Mg on Si's site next to interstitial F in 4H-SiC (P63mc) (4H polytype, charge -1, C1 but nearly Cs symmetry, local vibrational mode: the 3rd highest of 6 found about its light atoms, mostly of atoms other than the defect's F and Mg) was studied in RPBE at r²SCAN's lattice (remark: the structure changed as it relaxed; further local modes may be missing; may lie within the host's longitudinal optical band), where its harmonic wavenumber equals 969 cm-1.

Cl on S's site next to interstitial H in zinc-blende ZnS (F-43m) (charge 0, C2v symmetry, local vibrational mode: the 2nd highest of 4, a bend or wag of H across its bonds to Zn and Zn) was studied in HSE06 at r²SCAN's lattice, where its harmonic wavenumber (64-site cell, one k-point) equals 866 cm-1.

Within RPBE at r²SCAN's lattice, beryllium replacing gallium complexed with a lithium interstitial defect (Be_Ga–Li_i) in GaAs (charge 0, C3v symmetry, local vibrational mode: the 3rd highest of 4, 2-fold degenerate) (remark: may depend on the cell's size and k-points) is found to have a harmonic wavenumber of 353 cm-1.

Interstitial F next to interstitial F in wurtzite GaN (P63mc) (charge -1, Cs symmetry, further mode above the host's phonon bands: the 2nd highest of 3, largest on an N with 4 Ga as neighbours) was studied in r²SCAN, where its harmonic wavenumber equals 767 cm-1.

The band of the Si-O stretch of OH bonded to Si (mixed with the symmetric N-C stretch of CH3 bonded to N; one mode per cell) at the reacting site after the step O-H* + HfCp(NMe2)3 → O-Hf(NMe2)3* + CpH on α-cristobalite SiO2(101) with 4.9 single silanols per nm² (1.6 nm² cell) was studied in rev-vdW-DF2 (remark: such values missed their lab check in r2SCAN+rVV10; the product may have lower forms), where its harmonic wavenumber equals 950 cm-1.

A substitutional arsenic dopant complexed with the carbon self-interstitial (As_C–C_i) in cubic diamond (C) (charge +2, C1 but nearly Cs symmetry, further mode above the host's phonon bands: the 2nd highest of 2, largest on a C with 3 C and 1 As as neighbours) was studied in r²SCAN, where its harmonic wavenumber equals 1380 cm-1.

Within r²SCAN, carbon replacing arsenic complexed with the arsenic vacancy (C_As–V_As) in AlAs (charge 0, Cs symmetry, local vibrational mode: the 8th highest of 11 found about its light atoms, mostly of atoms other than the defect's C, in a phonon gap) (remark: its lab check passed, but had no case like this; the defect has a further local mode, which wasn't calculated) is found to have a harmonic wavenumber of 290 cm-1.

The band of the antisymmetric W-F stretch of F bonded to W (the higher in wavenumber of 2 such; 2 modes per cell) at the reacting site after the step O-WF5* + H2O → O-WF4(OH)* + HF (earlier: WF6 binds at O-H and loses F as HF) on amorphous InGaZnO4 with 6.9 OH per nm² (1.2 nm² cell) was studied in rev-vdW-DF2 (remark: such values missed their lab check in r2SCAN+rVV10; one small patch, and a learned potential made the glass; the product may have lower forms; less sure, as it couples to atoms that were held), where its harmonic wavenumber (intensity-weighted mean) equals 550 cm-1.

The band of the Al-O stretch of OH bonded to two Al (mixed with the bend of OH bonded to two Al; 3 modes per cell) at the reacting site after the step O-H* + O-MoF5* → (O)2MoF4* + HF (earlier: MoF6 binds at O-H and loses F as HF) on hydroxyl-terminated α-Al2O3(0001) (15.3 μ-OH/nm²) (simulation cell of 1.4 nm²) was studied in r²SCAN+rVV10 (remark: such values missed their lab check in r2SCAN+rVV10; the product may have lower forms; less sure, as it couples to atoms that were held), where its harmonic wavenumber (intensity-weighted mean) equals 708 cm-1.

Within r²SCAN+rVV10, the band of the Ge-H stretch of GeH bonded to three Si (one mode per cell) at the reacting site before the step O-H* + SiMe3(NMe2) → O-SiMe3* + HNMe2 on Si0.5Ge0.5(100), dimers OH-terminated on Si and H-terminated on Ge, alternating sides along the row (simulation cell of 1.2 nm²) (remark: one random arrangement of the alloy) is found to have a harmonic wavenumber of 2042 cm-1, an anharmonic wavenumber (Morse estimate) of 1959 cm-1 and a harmonic wavenumber with D in place of H of 1453 cm-1.

Within PBEsol, the band of the C-H stretch of CH3 bonded to Si and W (the lower in wavenumber of 2 such; 2 modes per cell) at the reacting site after the step SiMe3(NMe2) → SiMe3* + NMe2* on bare (110)-oriented W (simulation cell of 1.1 nm²) (remark: such values missed their lab check in r2SCAN+rVV10; the product may have lower forms) is found to have a harmonic wavenumber (intensity-weighted mean) of 2387 cm-1.

Within r²SCAN, nitrogen replacing oxygen complexed with a lithium interstitial defect (N_O–Li_i) in ZnO (charge 0, Cs symmetry, local vibrational mode: the 5th highest of 6, mostly of atoms other than the defect's N and Li, in a phonon gap) (remark: its lab check passed, but had no case like this) is found to have a harmonic wavenumber of 357 cm-1 and a harmonic wavenumber (¹⁸O in place of ¹⁶O at an O 1.91 Å from the defect's Li) of 342 cm-1.

Within r²SCAN+rVV10, the band of the bend of CH bonded to two C and Pt (mixed with the C-C stretch of CH bonded to two C and Pt; the 3rd highest in wavenumber of 5 such; 3 modes per cell) at the reacting site after the step Pt(MeCp)Me3 → C9H15Pt* + H* (Pt(MeCp)Me3 dissociates at a C-H bond of the ring's methyl) on Ru(0001), with a quarter layer of O in hcp hollows (2×2) (1.0 nm² cell) (remark: such values missed their lab check in r2SCAN+rVV10; the product may have lower forms) is found to have a harmonic wavenumber (intensity-weighted mean) of 1062 cm-1 and a harmonic wavenumber with D in place of H of 781 cm-1.

Within r²SCAN+rVV10, the band of the Si-O stretch of OH bonded to Hf and Si (2 modes per cell) at the reacting site after the step O-H* + HfCl4 → O-HfCl3* + HCl on OH-terminated Si(111) (one OH per surface Si atom) (simulation cell of 1.2 nm²) (remark: an idealized termination; the product may have lower forms) is found to have a harmonic wavenumber (intensity-weighted mean) of 716 cm-1 and a harmonic wavenumber with D in place of H of 696 cm-1.

Within HSE06 at r²SCAN's lattice, calcium replacing yttrium complexed with silicon replacing yttrium (Ca_Y–Si_Y) in cubic Y2O3 (Ia-3) (charge +1, C1 symmetry, local vibrational mode: the 3rd highest of 4, mainly a stretch of O-Si) (remark: its lab check passed, but had no case like this) is found to have a harmonic wavenumber of 770 cm-1.

Within r²SCAN+rVV10, the band of the C-C stretch of CH3 bonded to C (mixed with the rock of CH3 bonded to C; the 3rd highest in wavenumber of 3 such; one mode per cell) at the reacting site after the step O-H* + Hf(NEtMe)4 → O-Hf(NEtMe)3* + HNEtMe on OH/H-terminated Ge(100)-(2×1) (one of each per dimer, all OH on the same side of the dimer row) (simulation cell of 1.3 nm²) (remark: the product may have lower forms) is found to have a harmonic wavenumber of 907 cm-1 and a harmonic wavenumber with D in place of H of 731 cm-1.

Within HSE06, nitrogen replacing sulfur complexed with the tungsten vacancy (N_S–V_W) in 2H-WS2 (2H polytype, at the measured lattice, charge 0, Cs symmetry, local vibrational mode: the 2nd highest of 2) is found to have a harmonic wavenumber of 503 cm-1.

A gain peak (mostly the antisymmetric deformation of CH3 bonded to three Mo) in the infrared difference spectrum (after less before, reacting groups only, field normal to the surface, 20 cm-1 line width) of the step OMe* → O* + CH3* (earlier: OMe is adsorbed alone) on bare (110)-oriented Mo (simulation cell of 1.1 nm²) was studied in r²SCAN+rVV10 (remark: such values missed their lab check in r2SCAN+rVV10; the product may have lower forms), where its harmonic wavenumber equals 1266 cm-1.

The band of the symmetric C-H stretch of CH3 bonded to Si (3 modes per cell) at the reacting site after the step SiMe3(NMe2) → SiMe3* + NMe2* on bare (111)-oriented Ag (simulation cell of 1.2 nm²) was studied in PBEsol (remark: such values missed their lab check in r2SCAN+rVV10; the product may have lower forms), where its harmonic wavenumber (intensity-weighted mean) equals 2915 cm-1.

The band of the bend of CH bonded to two C and Ru (mixed with the bend of CH bonded to two C and Ir; the 3rd highest in wavenumber of 6 such; 3 modes per cell) at the reacting site after the step RuCp2 → Ru(C5H5)* + C5H5* on Ir(111), with a quarter layer of O in fcc hollows (2×2) (simulation cell of 1.0 nm²) was studied in r²SCAN+rVV10 (remark: such values missed their lab check in r2SCAN+rVV10; the product may have lower forms), where its harmonic wavenumber (intensity-weighted mean) equals 1062 cm-1 and its harmonic wavenumber with D in place of H equals 766 cm-1.

Nitrogen replacing phosphorus complexed with a phosphorus-on-indium antisite (N_P–P_In) in InP (charge 0, C3v symmetry, local vibrational mode: the 3rd highest of 7 found about its light atoms) was studied in r²SCAN (remark: further local modes may be missing), where its harmonic wavenumber equals 365 cm-1 and its harmonic wavenumber (64-site cell, one k-point) equals 365 cm-1.

Ti on Hf's site next to interstitial H in HfO2 (Pca21) (charge 0, C1 symmetry, local vibrational mode: the 3rd highest of 3, a bend or wag of H across its bond to O) was studied in RPBE at r²SCAN's lattice (remark: may lie within the host's longitudinal optical band), where its harmonic wavenumber equals 783 cm-1.

Nitrogen replacing oxygen (N_O) in cubic Sc2O3 (Ia-3) (charge -1, C1 symmetry, local vibrational mode: the only one) was studied in r²SCAN (remark: its lab check passed, but had no case like this; may lie within the host's longitudinal optical band), where its harmonic wavenumber equals 739 cm-1 and its harmonic wavenumber (¹⁵N in place of ¹⁴N at the defect's N) equals 726 cm-1.

Calcium replacing aluminum complexed with a hydrogen interstitial defect (Ca_Al–H_i) in AlN (charge 0, Cs symmetry, local vibrational mode: the highest of 3, mainly a stretch of N-H) was studied in r²SCAN, where its harmonic wavenumber equals 3372 cm-1, its harmonic wavenumber (D in place of the defect's H) equals 2460 cm-1 and its harmonic wavenumber (¹⁵N in place of ¹⁴N at an N 1.02 Å from the defect's H) equals 3365 cm-1.

Within r²SCAN+rVV10, the band of the antisymmetric Co-C stretch of CH bonded to two C and Co (2 modes per cell) at the reacting site after the step CoCp(CO)2 → Co(C5H5)(CO)* + CO* on bare (111)-oriented Rh (simulation cell of 1.0 nm²) (remark: such values missed their lab check in r2SCAN+rVV10; the product may have lower forms) is found to have a harmonic wavenumber (intensity-weighted mean) of 364 cm-1 and a harmonic wavenumber with D in place of H of 346 cm-1.

The band of the rock of CH2 bonded to C and N (mixed with the rock of CH3 bonded to C; rock of CH3 bonded to N; the higher in wavenumber of 2 such; one mode per cell) at the reacting site before the step N-Hf(NH2)(NEtMe)2* + NH3 → N-Hf(NH2)2(NEtMe)* + HNEtMe (earlier: Hf(NEtMe)4 binds at N-H and loses NEtMe as HNEtMe, then NH3 replaces the grafted group's NEtMe with NH2, releasing HNEtMe) on (0001) face of beta-Si3N4 carrying 6.0 NH2 sites and 6.0 NH sites per nm² (simulation cell of 1.5 nm²) was studied in rev-vdW-DF2 (remark: such values missed their lab check in r2SCAN+rVV10), where its harmonic wavenumber equals 1131 cm-1.

Silicon replacing indium complexed with the oxygen self-interstitial (Si_In–O_i) in bixbyite In2O3 (charge -1, C1 symmetry, local vibrational mode: the 6th highest of 6 found about its light atoms) was studied in r²SCAN (remark: its lab check passed, but had no case like this; further local modes may be missing; may lie within the host's longitudinal optical band), where its harmonic wavenumber equals 650 cm-1, its harmonic wavenumber (³⁰Si in place of ²⁸Si at the defect's Si) equals 649 cm-1, its harmonic wavenumber (¹⁸O in place of ¹⁶O at the defect's O) equals 644 cm-1 and its harmonic wavenumber (¹⁸O in place of ¹⁶O at an O 2.48 Å from the defect's O) equals 639 cm-1.

The band of the rock of CH3 bonded to N (the 2nd highest in wavenumber of 3 such; 3 modes per cell) at the reacting site after the step O-H* + Hf(NMe2)4 → O-Hf(NMe2)3* + HNMe2 on MgO(111) hydroxylated to 13.1 bridging OH per nm² (simulation cell of 0.9 nm²) was studied in r²SCAN+rVV10 (remark: such values missed their lab check in r2SCAN+rVV10; the product may have lower forms), where its harmonic wavenumber (intensity-weighted mean) equals 1148 cm-1 and its harmonic wavenumber with D in place of H equals 924 cm-1.

Within r²SCAN+rVV10, the band of the symmetric Mo-O stretch of O bonded to Mo and Zr (one mode per cell) at the reacting site after the step O-H* + MoO2Cl2 → O-MoO2Cl* + HCl on hydroxylated (-111) face of monoclinic-phase ZrO2 with bridge-bonded OH at an areal density of 4.5 nm⁻² (simulation cell of 1.3 nm²) (remark: such values missed their lab check in r2SCAN+rVV10; the product may have lower forms) is found to have a harmonic wavenumber of 876 cm-1 and a harmonic wavenumber with D in place of H of 876 cm-1.